Compound & Symmetry & Method & Remark & top zone-centre optical mode [1/cm] \\
\hline
MoNi2 & P6/mmm & HSE06 & without LO-TO splitting & 316 \\